Simulation summary

Formula	Symmetry	System	Method	Remark	Result
gaseous VO(NH2)3	-	name: triamidooxovanadium	binary-encounter-Bethe (BEB) theory on Hartree-Fock orbitals with an ωB97M-V threshold	not checked against measurements; Hartree-Fock's electronic state may differ from DFT's	σ_max (total electron-impact ionization) 12.1 Å²; electron impact energy at maximum σ_ion 86 eV
amorphous SiO₂ with a surface concentration of 1.4 free –OH sites/nm²	-	etch step (*O)3Si(OH) + HF(g) → (*O)3SiF + H2O(g) (HF replacing OH), Si center with Si-O distances of 1.62, 1.64, 1.64 and 1.66 Å before reaction, 1.62 Å bond cleaved, 1.45 nm² simulation cell	transition-state theory on rev-vdW-DF2//r2SCAN+rVV10	r2SCAN+rVV10 missed its lab check on barriers; one patch of a glass that a learned potential made; one site of one small amorphous model; other bonds change too; the surface is metastable, as it has a lower form	base-10 logarithm of the reaction rate in s⁻¹ per unoccupied site, starting from the gaseous reactant at 1 Torr and 25 °C -7.2; base-10 logarithm of the reaction rate in s⁻¹ per unoccupied site, starting from the gaseous reactant at 1 Torr and 250 °C -3.3; base-10 logarithm of the reaction rate in s⁻¹ per unoccupied site, starting from the gaseous reactant at 1 Torr and 600 °C -1.1; log10 of the forward rate constant (s⁻¹) at 25 °C, starting from the adsorbed reactant -3.0; log10 of the forward rate constant (s⁻¹) at 250 °C, starting from the adsorbed reactant 3.3; log10 of the forward rate constant (s⁻¹) at 600 °C, starting from the adsorbed reactant 6.6
AlN (aluminum nitride)	-	C_Al center, defect charge -1, with off-site relaxation of C, no phonon scattering by electrons or holes, mean over crystal directions	r2SCAN + T-matrix and Boltzmann transport	this method missed its lab check on dopants that give free carriers; the defect's scattering is probably a little low	300 K lattice thermal conductivity at a defect density of 1E17 cm-3 344 W/(m·K); lattice thermal conductivity at room temperature for a defect concentration of 1 × 10¹⁸ cm⁻³ 339 W/(m·K); phonon thermal conductivity at room temperature and a defect density of 1 × 10¹⁹ cm⁻³ 303 W/(m·K); phonon thermal conductivity at room temperature and a defect density of 1 × 10²⁰ cm⁻³ 181 W/(m·K); κph (T = 300 K, n_def = 1 × 10²¹ cm⁻³) 69.3 W/(m·K)
initially clean rutile TiO₂(110) with 7.8 O atoms per nm² each replaced by 2 Cl atoms	-	1.15 nm² supercell	r2SCAN+rVV10	a rebuilt layer, which a real surface needn't reach; from a provisional projection; sensitive to the slab's thickness	mean ICOHP per Cl-Ti bond, added Cl with 1 Ti neighbors -4.85 eV; average Cl–Ti ICOBI of added Cl atoms coordinated to 1 Ti 1.09
orthorhombic HfO₂ (hafnium oxide)	No. 29	Zr_Hf center, minimum-energy configuration at every charge state	HSE06 hybrid DFT	not checked against measurements	(1-/0) level relative to the valence band maximum 5.67 eV; d(ET − EV)/dp, 0/-1 level 18 meV/GPa; pressure coefficient of EC − ε(0/-1) -9 meV/GPa
superlattice of alternating (001) layers of perovskite SrTiO₃ and BaZrO₃	-	1 and 1 cation planes in turn, stress-free, space group Pc, pseudocubic axes a ≤ b	DFT (PBEsol)	the same calculation in PBEsol on the r2SCAN+rVV10 structure missed its lab check	a-axis high-frequency permittivity ε∞ 5.12; relative permittivity at optical frequencies for E ∥ b 5.12; optical permittivity ε∞ along c 5.38
beta-silicon nitride	-	Ir_Si center, total magnetic moment 1 μB for q = -2 and 0 μB for q = -3, metastable configuration at q = -2	DD-r2SCAN	the spin is unsure; a lower electronic state was found; one vibration describes it poorly; such barriers missed their lab check, and real ones can be far lower	electron capture barrier Eb (classical, CCD, initial charge state q = -2) 0.80 eV; Marcus barrier for conduction-band electron capture by the -2 charge state 0.10 eV
the gas-phase reaction Nb(NEt2)5 → Nb(NHEt)(NEt2)4 + C2H4	-	-	r2SCAN-D4//PBE0-D3(BJ)	not checked against measurements	reaction enthalpy change, ΔH_rxn (298 K) 76.0 kJ mol⁻¹
initially bare Ge(100), with buckled dimers (p(2×2)), after adsorbing 18.8 O per nm²	-	reaction 1/2 O2(g) → O(surface), 1.28 nm² cell	RPBE//r2SCAN+rVV10	r2SCAN+rVV10 missed its lab check on metals; a rebuilt layer, which a real surface needn't reach	ΔEr averaged over coverage from 0 to this value -2.25 eV; interval-averaged reaction energy (coverage from 12.5/nm² to the current coverage) -2.12 eV
SnH₂(OH)⁻ formation through loss of neutral OH in DEA to gaseous SnH₂(OH)₂	-	-	PBE0-D3(BJ)//ωB97X-D3(BJ)	not checked against measurements	thermochemical threshold Eth(0 K) 1.80 eV
L12 scandium trialuminide	-	Ge_Al center	RPBE	not checked against measurements	V_rel 0.2 Å3; (dE_f/dε_∥)_min over orientations, (001) biaxial strain, tension positive -9 meV/%; (dE_f/dε_∥)_max over orientations, (001) biaxial strain, tension positive 14 meV/%; dE_f/dε for uniaxial stress ∥ [100] (ε > 0 in tension, min. over orientations) -13 meV/%; dE_f/dε for uniaxial stress ∥ [100] (ε > 0 in tension, max. over orientations) 6 meV/%
Cu₂O(100) slab with 5.6 bridge-bonded OH per nm² (native Cu oxide model)	-	reaction O-H* + TiCl4 → O-TiCl3* + HCl, surface cell area 1.43 nm²	r2SCAN+rVV10	-	dTS(H–Cl) of the bond formed in the reaction 1.72 Å; dTS(Ti–O) of the bond formed in the reaction 1.89 Å; O–H separation at the saddle point for the bond that breaks 1.08 Å; Ti–Cl separation at the saddle point for the bond that breaks 3.14 Å; lower bound for the imaginary normal-mode frequency of the first-order saddle point 76 1/cm
Si(100)-(2×1), with one F on each dimer atom	-	etch step F2(g) → F (on a further Si) + F (on a further Si and a further Si), with the surface's Si-Si parted (the first reaction of F2 near the Si-Si back bond of (*Si)SiF3; once the site has reacted with 2 F2), 1.18 nm² cell	RPBE//r2SCAN+rVV10	not checked against measurements	adsorption energy E_ads prior to reaction, with negative values for exothermic adsorption 0.12 eV; product energy with respect to the separated reactants -4.74 eV
gas-phase dissociative ionization e⁻ + Mg(NH2)(OiPr) → Mg(OiPr)⁺ (rearranged) + NH2 + 2 e⁻	-	-	r2SCAN-D4//ωB97X-D3(BJ)	not checked against measurements	thermochemical threshold Eth(0 K) 10.42 eV
zinc-blende GeSi	-	Ru_Ge center, ordered structure, neutral charge state	r2SCAN + T-matrix and Boltzmann transport	this method missed its lab check; the real, disordered material conducts heat much less well	300 K lattice thermal conductivity at a defect density of 1E17 cm-3 128 W/(m·K); lattice thermal conductivity at room temperature for a defect concentration of 1 × 10¹⁸ cm⁻³ 127 W/(m·K); phonon thermal conductivity at room temperature and a defect density of 1 × 10¹⁹ cm⁻³ 119 W/(m·K); phonon thermal conductivity at room temperature and a defect density of 1 × 10²⁰ cm⁻³ 84.6 W/(m·K); κph (T = 300 K, n_def = 1 × 10²¹ cm⁻³) 36.3 W/(m·K)
a 5-atom Co cluster on bare RuO2(110)	-	lowest form found, unreacted with the surface	r2SCAN+rVV10	this method missed its lab check; the slab's magnetism may be an artefact	energy gain per atom on clustering of isolated adatoms (positive if clustering is favorable) 0.49 eV; reaction energy for cluster(N) → cluster(N−1) + isolated adatom, all adsorbed 0.68 eV; E_bind per atom, free-atom reference (positive = stable) 4.15 eV